Crystal, Space group, Case, Method, Remark, Result
Mg4TeSe2S, P63/mmc, -, "MPB, on r2SCAN+rVV10 with the gap of HSE06", -, least pitch of two waveguides at 1310 nm 1373 nm
Mg2IrCu3, R-3m, (20-25) surface, r²SCAN, -, surface energy 1.61 J/m2
SrCuScTe3, Cmcm, -, r2SCAN+rVV10, -, net magnetic moment 0.00 μB/atom
hafnium tin oxide Hf₃SnO₈, "P2, no. 3", -, r2SCAN+rVV10, -, shear modulus 80 GPa; Young's modulus 209 GPa
rubidium scandium sulfide RbScS₂, "P6₃/mmc, no. 194", -, r²SCAN, -, lattice thermal conductivity in its best direction at 300 K by the Boltzmann equation in r2SCAN 5.04 W/(m K)
LiFe6Ge4, R-3m, -, "Meep, on r2SCAN", -, wire-grid extinction ratio at 365 nm 29.5 dB; wire-grid transmittance at 365 nm 65 %
ErBO₃, "C2/c, no. 15", -, HSE, 4f levels left out, calculated band gap 7.48 eV
Sr₂InAl₃ intermetallic, "Cm, no. 8", -, r²SCAN, -, shear modulus 33 GPa; Young's modulus 80 GPa
CdSbAs, "R3m, no. 160", start: r²SCAN, G0W0 from r2SCAN, -, quasiparticle weight Z at the Fermi level by G0W0 from r2SCAN 0.75; narrowing of the bands at the Fermi level by G0W0 from r2SCAN -1 %; occupied bandwidth by G0W0 from r2SCAN 5.72 eV
Y₂O₂(O₂), "P3̄m1, no. 164", (101̄1) slab, r²SCAN, -, ionization energy 5.36 eV
CuInTeS, I212121, -, r2SCAN+rVV10, -, shear modulus 23 GPa; Young's modulus 61 GPa
calcium manganese fluoride CaMnF₆, "R3̄, no. 148", -, r2SCAN+U, the magnetic order is undecided, largest atomic moment 2.49 μB; magnetisation 0.32 T; lead of parallel spins over the best other order 0.0 meV per magnetic atom